Compound & Space group & Theory & Cell volume per atom [Å³ per atom] \\
\hline
LiFeVO4 & #74 & r2SCAN+U & 10.3 \\